DFT results

Calculations on cubic ThOs2 (Fd-3m) with PBEsol yield an a-axis lattice constant of 7.637 angstrom, a ρ of 18.26 g/cc and a mean distance to the closest neighbouring atom of 2.856 angstrom. In the lab, it shows a = 7.704 Å (MgCu2 type).